compound & symmetry & theory & remark & result & experiment \\
\hline
tetragonal CaCoRuSi2 & I-4m2 & r²SCAN & metallic, and in good metals electrons carry most of the heat & electronic thermal conductivity LσT at 300 K (Wiedemann–Franz) 30 W/m·K; Pugh's ratio B/G 1.60; speed of longitudinal sound waves 6.45 km s⁻¹; transverse elastic wave velocity vt 3.77 km s⁻¹; Debye velocity 4.18 km s⁻¹; T_Debye 495 K; theoretical minimum κL 1.2 W/m·K & - \\
hexagonal YZr2B6 & P6/mmm & r²SCAN & metallic, and in good metals electrons carry most of the heat & electronic thermal conductivity LσT at 300 K (Wiedemann–Franz) 92 W/m·K; Pugh's ratio B/G 1.01; speed of longitudinal sound waves 9.33 km s⁻¹; transverse elastic wave velocity vt 6.09 km s⁻¹; Debye velocity 6.68 km s⁻¹; T_Debye 898 K; theoretical minimum κL 2.4 W/m·K & - \\
cubic SrPd4Ag & F-43m & r²SCAN & metallic, and in good metals electrons carry most of the heat & electronic thermal conductivity LσT at 300 K (Wiedemann–Franz) 34 W/m·K; Pugh's ratio B/G 3.22; speed of longitudinal sound waves 4.05 km s⁻¹; transverse elastic wave velocity vt 1.90 km s⁻¹; Debye velocity 2.14 km s⁻¹; T_Debye 241 K; theoretical minimum κL 0.63 W/m·K & - \\
tetragonal HfNiAl5 & P4/mmm & r²SCAN & metallic, and in good metals electrons carry most of the heat & electronic thermal conductivity LσT at 300 K (Wiedemann–Franz) 45 W/m·K; Pugh's ratio B/G 1.66; speed of longitudinal sound waves 6.23 km s⁻¹; transverse elastic wave velocity vt 3.60 km s⁻¹; Debye velocity 4.00 km s⁻¹; T_Debye 473 K; theoretical minimum κL 1.2 W/m·K & - \\
hexagonal SrZnSn & P63/mmc & r²SCAN & metallic, and in good metals electrons carry most of the heat & electronic thermal conductivity at 300 K from the Wiedemann–Franz law (PBEsol+SOC) 10 W/m·K; Pugh's ratio B/G 1.28; speed of longitudinal sound waves 4.06 km s⁻¹; transverse elastic wave velocity vt 2.51 km s⁻¹; Debye velocity 2.77 km s⁻¹; T_Debye 271 K; theoretical minimum κL 0.55 W/m·K & - \\
tetragonal ruthenium monoboride & I41md & r²SCAN & metallic, and in good metals electrons carry most of the heat & electronic thermal conductivity LσT at 300 K (Wiedemann–Franz) 25 W/m·K; Pugh's ratio B/G 2.16; speed of longitudinal sound waves 7.50 km s⁻¹; transverse elastic wave velocity vt 4.01 km s⁻¹; Debye velocity 4.48 km s⁻¹; T_Debye 616 K; theoretical minimum κL 1.8 W/m·K & - \\
hexagonal scandium monotelluride & P63/mmc & r²SCAN & metallic, and in good metals electrons carry most of the heat & electronic thermal conductivity LσT at 300 K (Wiedemann–Franz) 9.0 W/m·K; Pugh's ratio B/G 2.00; speed of longitudinal sound waves 4.50 km s⁻¹; transverse elastic wave velocity vt 2.46 km s⁻¹; Debye velocity 2.74 km s⁻¹; T_Debye 278 K; theoretical minimum κL 0.61 W/m·K & - \\
tetragonal Cu2NiAl & P4/mmm & r²SCAN & metallic, and in good metals electrons carry most of the heat & electronic thermal conductivity LσT at 300 K (Wiedemann–Franz) 110 W/m·K; Pugh's ratio B/G 2.83; speed of longitudinal sound waves 5.72 km s⁻¹; transverse elastic wave velocity vt 2.80 km s⁻¹; Debye velocity 3.15 km s⁻¹; T_Debye 414 K; theoretical minimum κL 1.2 W/m·K & - \\
trigonal SrZrPt2Zn2 & P-3m1 & r²SCAN & metallic, and in good metals electrons carry most of the heat & electronic thermal conductivity LσT at 300 K (Wiedemann–Franz) 20 W/m·K; Pugh's ratio B/G 3.42; speed of longitudinal sound waves 3.58 km s⁻¹; transverse elastic wave velocity vt 1.64 km s⁻¹; Debye velocity 1.85 km s⁻¹; T_Debye 200 K; theoretical minimum κL 0.51 W/m·K & - \\
monoclinic LaNi2B2 & C2/c & r²SCAN & metallic, and in good metals electrons carry most of the heat & electronic thermal conductivity LσT at 300 K (Wiedemann–Franz) 13 W/m·K; Pugh's ratio B/G 2.91; speed of longitudinal sound waves 5.63 km s⁻¹; transverse elastic wave velocity vt 2.73 km s⁻¹; Debye velocity 3.07 km s⁻¹; T_Debye 387 K; theoretical minimum κL 1.1 W/m·K & - \\
HfPt2 & Cmcm & r²SCAN & metallic, and in good metals electrons carry most of the heat & electronic thermal conductivity LσT at 300 K (Wiedemann–Franz) 23 W/m·K; Pugh's ratio B/G 3.54; speed of longitudinal sound waves 4.03 km s⁻¹; transverse elastic wave velocity vt 1.83 km s⁻¹; Debye velocity 2.06 km s⁻¹; T_Debye 238 K; theoretical minimum κL 0.64 W/m·K & - \\
CsCl-type ScCu & - & r²SCAN & metallic, and in good metals electrons carry most of the heat & electronic thermal conductivity LσT at 300 K (Wiedemann–Franz) 31 W/m·K; Pugh's ratio B/G 2.16; speed of longitudinal sound waves 5.41 km s⁻¹; transverse elastic wave velocity vt 2.90 km s⁻¹; Debye velocity 3.23 km s⁻¹; T_Debye 375 K; theoretical minimum κL 0.94 W/m·K & - \\
ErHg & Pm-3m & r²SCAN & metallic, and in good metals electrons carry most of the heat & electronic thermal conductivity LσT at 300 K (Wiedemann–Franz) 25 W/m·K; Pugh's ratio B/G 2.49; speed of longitudinal sound waves 3.11 km s⁻¹; transverse elastic wave velocity vt 1.59 km s⁻¹; Debye velocity 1.78 km s⁻¹; T_Debye 183 K; theoretical minimum κL 0.42 W/m·K & - \\
trigonal LaMgZn2Ge2 & P-3m1 & r²SCAN & metallic, and in good metals electrons carry most of the heat & electronic thermal conductivity LσT at 300 K (Wiedemann–Franz) 29 W/m·K; Pugh's ratio B/G 2.54; speed of longitudinal sound waves 4.27 km s⁻¹; transverse elastic wave velocity vt 2.17 km s⁻¹; Debye velocity 2.43 km s⁻¹; T_Debye 267 K; theoretical minimum κL 0.65 W/m·K & - \\
cubic ScRh6Ir & Fm-3m & r²SCAN & metallic, and in good metals electrons carry most of the heat & electronic thermal conductivity LσT at 300 K (Wiedemann–Franz) 84 W/m·K; Pugh's ratio B/G 1.79; speed of longitudinal sound waves 6.00 km s⁻¹; transverse elastic wave velocity vt 3.40 km s⁻¹; Debye velocity 3.78 km s⁻¹; T_Debye 464 K; theoretical minimum κL 1.2 W/m·K & - \\
tetragonal ZrTiAs & I4/mmm & r²SCAN & metallic, and in good metals electrons carry most of the heat & electronic thermal conductivity LσT at 300 K (Wiedemann–Franz) 36 W/m·K; Pugh's ratio B/G 1.88; speed of longitudinal sound waves 6.08 km s⁻¹; transverse elastic wave velocity vt 3.40 km s⁻¹; Debye velocity 3.78 km s⁻¹; T_Debye 432 K; theoretical minimum κL 1.1 W/m·K & - \\
NaBa2O & Cmme & r²SCAN+rVV10 & metallic, and in good metals electrons carry most of the heat & κe at 300 K (Wiedemann–Franz, r2SCAN) 28 W/m·K; Pugh's ratio B/G 2.03; speed of longitudinal sound waves 2.47 km s⁻¹; transverse elastic wave velocity vt 1.35 km s⁻¹; Debye velocity 1.50 km s⁻¹; T_Debye 126 K; theoretical minimum κL 0.23 W/m·K & - \\
ZrTi2Ni9 & R-3m & r²SCAN & metallic, and in good metals electrons carry most of the heat & electronic thermal conductivity LσT at 300 K (Wiedemann–Franz) 33 W/m·K; Pugh's ratio B/G 2.14; speed of longitudinal sound waves 6.30 km s⁻¹; transverse elastic wave velocity vt 3.38 km s⁻¹; Debye velocity 3.77 km s⁻¹; T_Debye 492 K; theoretical minimum κL 1.4 W/m·K & - \\
cubic MgPd2In & Fm-3m & r²SCAN & metallic, and in good metals electrons carry most of the heat & electronic thermal conductivity LσT at 300 K (Wiedemann–Franz) 120 W/m·K; Pugh's ratio B/G 3.41; speed of longitudinal sound waves 4.41 km s⁻¹; transverse elastic wave velocity vt 2.02 km s⁻¹; Debye velocity 2.28 km s⁻¹; T_Debye 266 K; theoretical minimum κL 0.72 W/m·K & - \\
orthorhombic GaAl5 & Cmmm & r²SCAN & metallic, and in good metals electrons carry most of the heat & electronic thermal conductivity LσT at 300 K (Wiedemann–Franz) 220 W/m·K; Pugh's ratio B/G 2.89; speed of longitudinal sound waves 6.00 km s⁻¹; transverse elastic wave velocity vt 2.92 km s⁻¹; Debye velocity 3.28 km s⁻¹; T_Debye 387 K; theoretical minimum κL 1.0 W/m·K & - \\
tetragonal ZrNiIr2 & P4/mmm & r²SCAN & metallic, and in good metals electrons carry most of the heat & electronic thermal conductivity LσT at 300 K (Wiedemann–Franz) 58 W/m·K; Pugh's ratio B/G 1.93; speed of longitudinal sound waves 5.31 km s⁻¹; transverse elastic wave velocity vt 2.94 km s⁻¹; Debye velocity 3.28 km s⁻¹; T_Debye 398 K; theoretical minimum κL 1.0 W/m·K & - \\
orthorhombic Sc5SbSe4 & Immm & r²SCAN & metallic, and in good metals electrons carry most of the heat & electronic thermal conductivity LσT at 300 K (Wiedemann–Franz) 13 W/m·K; Pugh's ratio B/G 1.87; speed of longitudinal sound waves 5.26 km s⁻¹; transverse elastic wave velocity vt 2.94 km s⁻¹; Debye velocity 3.27 km s⁻¹; T_Debye 351 K; theoretical minimum κL 0.80 W/m·K & - \\
hexagonal Zr4InC2Se & P-6m2 & r²SCAN & metallic, and in good metals electrons carry most of the heat & electronic thermal conductivity LσT at 300 K (Wiedemann–Franz) 39 W/m·K; Pugh's ratio B/G 1.40; speed of longitudinal sound waves 6.27 km s⁻¹; transverse elastic wave velocity vt 3.79 km s⁻¹; Debye velocity 4.19 km s⁻¹; T_Debye 481 K; theoretical minimum κL 1.1 W/m·K & - \\
hexagonal MgNb2B6 & P6/mmm & r²SCAN & metallic, and in good metals electrons carry most of the heat & electronic thermal conductivity LσT at 300 K (Wiedemann–Franz) 57 W/m·K; Pugh's ratio B/G 1.07; speed of longitudinal sound waves 10.1 km s⁻¹; transverse elastic wave velocity vt 6.49 km s⁻¹; Debye velocity 7.13 km s⁻¹; T_Debye 1013 K; theoretical minimum κL 2.9 W/m·K & - \\
TiVMoPt & F-43m & r²SCAN & metallic, and in good metals electrons carry most of the heat & electronic thermal conductivity LσT at 300 K (Wiedemann–Franz) 15 W/m·K; Pugh's ratio B/G 2.39; speed of longitudinal sound waves 5.43 km s⁻¹; transverse elastic wave velocity vt 2.81 km s⁻¹; Debye velocity 3.15 km s⁻¹; T_Debye 381 K; theoretical minimum κL 1.0 W/m·K & - \\
tetragonal ZrAg5 & P4/mmm & r²SCAN & metallic, and in good metals electrons carry most of the heat & electronic thermal conductivity LσT at 300 K (Wiedemann–Franz) 38 W/m·K; Pugh's ratio B/G 3.52; speed of longitudinal sound waves 3.82 km s⁻¹; transverse elastic wave velocity vt 1.73 km s⁻¹; Debye velocity 1.95 km s⁻¹; T_Debye 221 K; theoretical minimum κL 0.59 W/m·K & - \\
BaAu2GaGe & I-4m2 & r²SCAN & metallic, and in good metals electrons carry most of the heat & electronic thermal conductivity LσT at 300 K (Wiedemann–Franz) 27 W/m·K; Pugh's ratio B/G 2.58; speed of longitudinal sound waves 3.22 km s⁻¹; transverse elastic wave velocity vt 1.63 km s⁻¹; Debye velocity 1.82 km s⁻¹; T_Debye 190 K; theoretical minimum κL 0.44 W/m·K & - \\
trigonal Zr4Sb2AsP & P-3m1 & r²SCAN & metallic, and in good metals electrons carry most of the heat & electronic thermal conductivity LσT at 300 K (Wiedemann–Franz) 20 W/m·K; Pugh's ratio B/G 1.74; speed of longitudinal sound waves 5.51 km s⁻¹; transverse elastic wave velocity vt 3.14 km s⁻¹; Debye velocity 3.49 km s⁻¹; T_Debye 372 K; theoretical minimum κL 0.84 W/m·K & - \\
orthorhombic LaNiIr & Imma & r²SCAN & metallic, and in good metals electrons carry most of the heat & electronic thermal conductivity LσT at 300 K (Wiedemann–Franz) 18 W/m·K; Pugh's ratio B/G 3.50; speed of longitudinal sound waves 4.09 km s⁻¹; transverse elastic wave velocity vt 1.86 km s⁻¹; Debye velocity 2.10 km s⁻¹; T_Debye 240 K; theoretical minimum κL 0.64 W/m·K & - \\
Heusler YCu2In & Fm-3m & r²SCAN & metallic, and in good metals electrons carry most of the heat & electronic thermal conductivity LσT at 300 K (Wiedemann–Franz) 43 W/m·K; Pugh's ratio B/G 2.24; speed of longitudinal sound waves 4.43 km s⁻¹; transverse elastic wave velocity vt 2.35 km s⁻¹; Debye velocity 2.62 km s⁻¹; T_Debye 298 K; theoretical minimum κL 0.74 W/m·K & - \\
Y3InO & Pm-3m & r²SCAN & metallic, and in good metals electrons carry most of the heat & electronic thermal conductivity LσT at 300 K (Wiedemann–Franz) 24 W/m·K; Pugh's ratio B/G 1.71; speed of longitudinal sound waves 5.05 km s⁻¹; transverse elastic wave velocity vt 2.89 km s⁻¹; Debye velocity 3.21 km s⁻¹; T_Debye 343 K; theoretical minimum κL 0.77 W/m·K & - \\
rhombohedral iridium & R-3m & r²SCAN & metallic, and in good metals electrons carry most of the heat & electronic thermal conductivity LσT at 300 K (Wiedemann–Franz) 77 W/m·K; Pugh's ratio B/G 2.00; speed of longitudinal sound waves 5.29 km s⁻¹; transverse elastic wave velocity vt 2.90 km s⁻¹; Debye velocity 3.23 km s⁻¹; T_Debye 397 K; theoretical minimum κL 1.0 W/m·K & Ir (Fm-3m): transverse speed of sound 3.145 km/s (298 K, quasi-isotropic); Ir (fcc, Fm-3m): longitudinal speed of sound 5380 m/s, or 5.38 km/s (293 K), Debye temperature 430 K \\